La2SiO4(CN2) (space group P-1) | r²SCAN | atomic volume 14 Å³ per atom
C15 YIr2 (space group Fd-3m) | PBEsol + SOC | ρ(300 K) 150 μΩ-cm